Formula; Symmetry; Case; Method; Remark; Lowest zone-centre optic mode frequency (negative when imaginary) [cm-1]
SrPbSSe; P4/mmm; -; DFT-PBEsol; -; -32.42
Ir2InGe; P4/mmm; -; DFT-PBEsol; -; 50.86
ScAgGa2; P4/mmm; -; DFT (r2SCAN); -; 102.2
LuAuOSe; Cmme; -; DFT (r2SCAN); -; 26.82
CaPd3B; P4mm; -; PET-OMat-S (machine-learned potential); -; 104.7
CaScPt2Al; I-4m2; -; PET-OMAD-S (machine-learned potential); -; 88.38
Ca2ZnO3; P2_1/m; -; SevenNet-l3i5 (machine-learned potential); -; 44.86
Cs2PbH4; I4/mmm; -; vdW-DF2; -; -826.0
NbTiSi; P-62m; -; PET-OMat-S (machine-learned potential); -; 163.6
cubic perovskite BaFeO3; -; 1.5 GPa; DFT-PBEsol; -; 176.8
PbCrF6; R-3; -; SevenNet-0 (machine-learned potential); doubtful: it relaxed to a cell whose proportions differ from the given one's by over 8%; 62.84
LiRhS2; P-3m1; -; DFT-PBEsol; -; 186.5
CaHfN2; R-3m; -; PET-MAD-S 1.6 (machine-learned potential); -; 149.2
TaPd; P4/nmm; uniaxial strain ∥ [100]: -0.8%; HISS; -; 142.9
V4CrFe; P4/mmm; +1% (001) biaxial strain; DFT (r2SCAN); -; 107.6
KRb3Pd2H4; Amm2; uniaxial strain ∥ [010]: -2.4%; hybrid DFT (HSE06); -; 43.44